Simulation summary

r2SCAN ΔSCF on r2SCAN+rVV10 geometries run on clean (010) surface of β-Ga2O3, surface Ga atom (bonded to H and 3 O; 0.2 Å below the adsorbate-free surface's top heavy atom) beside reacted SiHMe3 (split into C3H9Si (on O) and H (on Ga)), θ = 0.73 nm⁻² (remark: its lab check passed, but had no case like this; the surface is metastable, as it has a lower form; its calibration, in a metal, may not carry over; other products may be lower) finished: binding energy Eb of the gallium 2p3/2 level with respect to the vacuum level of the surface without adsorbates (calibrated to one measured line) = 1122.69 eV